DFT results

RPBE//rev-vdW-DF2 gives the surface reaction AlH(Me-amd)(ads) → AlH(ads) + Me-amd(ads) on Ni(111) (Me-amd: N,N'-dimethylacetamidinate) (remark: this method puts whole depositions too far uphill) a ΔE_r (each adsorbed species calculated separately) of 0.01 eV.
rev-vdW-DF2//r2SCAN+rVV10 predicts that the reaction C3H9OSi* + H* → C3H10OSi at a full inhibitor layer of (dimethylamino)trimethylsilane (bound by SiMe3(NMe2) + H* → SiC3H9* + C2H7N; 3.4 per nm²) on amorphous InGaZnO4 surface bearing 6.9 OH groups per nm² (1.16 nm² surface unit cell) (remark: r2SCAN+rVV10 missed its lab check on layers' densities and losses; one patch of a glass that a learned potential made; the slab has a lower form) has a reaction energy before product desorption of 1.13 eV, a reaction energy after desorption of the gaseous product of 2.42 eV and an energy of desorption of the volatile product of 1.30 eV.
r2SCAN+rVV10 gives the etch step (*Si)SnF3 + HF(g) → *SiH + SnF4(g) (HF breaking the last Sn-Si back bond; once the site has reacted with 2 F2; Sn in place of the reacting Si atom) on fluorine-passivated Si(100)-2×1 surface with one fluorine atom on each dimer atom (1.18 nm² supercell) (remark: not checked against measurements; may include the relief of strain in an etched pit) an E(separated products) − E(separated reactants) of 0.77 eV, a reaction energy ΔE_r (free reactants to adsorbed products, desorption excluded) of 0.20 eV and an E_des of the gaseous product of 0.57 eV.
ωB97M-V//r2SCAN+rVV10 predicts that the reaction C5H13O3Si* + H* → C5H14O3Si at a full inhibitor layer of trimethoxy(propyl)silane (bound by Si(nPr)(OMe)3 + H* → SiC5H13O2* + CH4O; 1.6 per nm²) on amorphous Ta2O5 with 4.7 OH per nm² (1.27 nm² cell) (remark: r2SCAN+rVV10 missed its lab check on layers' densities and losses; one patch of a glass that a learned potential made; other bonds change too; the slab has a lower form) has a reaction energy before product desorption of 0.51 eV, a reaction energy after desorption of the gaseous product of 2.52 eV and an energy of desorption of the volatile product of 2.02 eV.
optB88-vdW//rev-vdW-DF2 gives the reaction Mo(H2O)(NH)* → Mo(NH)* + H2O* on Mo/N-terminated β-Mo2N(001) (remark: this method puts whole depositions too far uphill; the program warned about an electronic state) a ΔE_r (each adsorbed species calculated separately) of 0.31 eV.
r2SCAN+rVV10//rev-vdW-DF2 predicts that C2H2* → CHC* + H* on Al/Rh-terminated RhAl(110) (remark: not checked against measurements) has a ΔE_r (each adsorbed species calculated separately) of 0.45 eV.
HSE06-D3(BJ)//r2SCAN+rVV10 gives the reaction O-H* + Ru(EtCp)(dmpd) → O-Ru(dmpd)* + EtCpH (Ru(EtCp)(dmpd) = (2,4-dimethylpentadienyl)(ethylcyclopentadienyl)ruthenium) on amorphous SiO2 surface bearing 4.1 OH groups per nm² (1.45 nm² surface unit cell) (remark: not checked against measurements; one patch of a glass that a learned potential made; the slab has a lower form) a ΔE, separated reactants → adsorbed products of -0.18 eV, a ΔE, separated reactants → separated products of 1.25 eV and an energy of desorption of the volatile product of 1.42 eV.
RPBE//rev-vdW-DF2 gives the reaction CH3C(CH2)(O)C(CH2)CH2* + O* → CH3C(CH2)(O)C(CH)CH2* + OH* on the Ru(10-11) surface (remark: not checked against measurements) a ΔE_r (each adsorbed species calculated separately) of 0.36 eV.
optB88-vdW//rev-vdW-DF2 predicts that TiI_ads → Ti_ads + I_ads on the Si termination of C49-TiSi2(021) (unit cell with a < c < b) (remark: this method puts whole depositions too far uphill) has a ΔE_r (each adsorbed species calculated separately) of 0.58 eV.
rev-vdW-DF2 predicts that the elementary step Ta(CH3)Cl4(ads) + H(ads) → TaCl4(ads) + CH4(ads) on the Al-terminated (110) surface of Al3Ta (remark: this method puts whole depositions too far uphill; the program warned about an electronic state) has a ΔE_r (each adsorbed species calculated separately) of -1.34 eV.
r2SCAN+rVV10 predicts that the reaction N-H* + AlMe2(OiPr) → N-AlMe(OiPr)* + CH4 (first ligand exchange) on AlN(10-10), with one NH2 on each top Al and one H on each top N (0.93 nm² cell) (remark: not checked against measurements; other bonds change too) has an energy of reaction between isolated reactants and isolated products of -2.47 eV, an E(adsorbed products) − E(separated reactants), before desorption of -2.69 eV and an energy required to desorb the gaseous product of 0.22 eV.
rev-vdW-DF2 predicts that *CH3N(CH)CH3 → *CH3N(C)CH3 + *H over Rh(111) (remark: not checked against measurements) has a ΔE_r (each adsorbed species calculated separately) of -0.56 eV.